Within HSE, PbCdSn2Te3Se (Pmmm, No. 47) (remark: doubtful: it includes the strain energy of another functional's geometry) is found to have a mixing enthalpy with respect to Pmmm PbCdSn2Se4 and Pmmm PbCdSn2Te4 of 12.90 meV per atom.